Simulation summary

## Ba₃O₅Pt (space group P4/mbm)
HSE06 results
calculated bandgap: 0.2 eV

## CaCoO₁₂P₄ (space group C2/c)
r²SCAN+U results
closest P–O contact distance: 1.47 Å
closest Co–O contact distance: 2.06 Å
closest Ca–O contact distance: 2.24 Å